Computed values

1. NbOI$_{2}$-structured monolayer TiOF$_{2}$, lowest form kept from a search in a 1×1 cell, on the polar form's lattice, space group P21/m: r2SCAN+rVV10 (remark: not checked against measurements; the polar form is unstable; only roughly relaxed, and may have returned to the polar or another known form) energy relative to the polar form -58.00 meV per 8-atom cell, magnitude of the electrostatic potential step across it 0.00 V, thickness between its outer atomic planes 2.43 Å
2. an NbOI2-type monolayer of NbOClBr (Cl above, Br below), in a form with the cell's two metals shifted opposite ways, on its own relaxed lattice: PBEsol (remark: not checked against measurements) energy relative to the polar form 3.64 meV per 8-atom cell
3. NbOI$_{2}$-structured monolayer HfOBr$_{2}$, lowest form kept from a search in a 1×1 cell, on the polar form's lattice, space group Pmma: r2SCAN+rVV10 (remark: not checked against measurements; it has no polar well; only roughly relaxed, and may have returned to the polar or another known form) energy relative to the polar form -13.00 meV per 8-atom cell, magnitude of the electrostatic potential step across it 0.00 V, thickness between its outer atomic planes 3.78 Å
4. NbOI$_{2}$-structured monolayer TiOCl$_{2}$, in a form with no polar shift, on its own relaxed lattice: PBEsol (remark: not checked against measurements) energy relative to the polar form 103.69 meV per 8-atom cell
5. an NbOI2-type monolayer of NbOClI (Cl and I on alternate bridges, with the metals paired across Cl), in a form with the cell's two metals shifted opposite ways, on its own relaxed lattice: PBEsol (remark: not checked against measurements) energy relative to the polar form 1.21 meV per 8-atom cell
6. an NbOI2-type monolayer of TiOBr2, in a form that is antipolar, with alternate rows of cells reversed, on the polar form's lattice: r2SCAN+rVV10 (remark: not checked against measurements) energy relative to the polar form 0.3 meV per 8-atom cell
7. NbOI$_{2}$-type monolayer of NbOFCl (F above, Cl below), in a form with no polar shift, on its own relaxed lattice: LDA (remark: not checked against measurements; it has no polar well) energy relative to the polar form -0.01 meV per 8-atom cell